Simulation summary

H-type lanthanum pyrosilicate, neutral vacant lanthanum site (site 1 of 4), relative to the pure elements, supercell of 44 atoms | r2SCAN+D3(BJ)-ATM | E_form 16.13 eV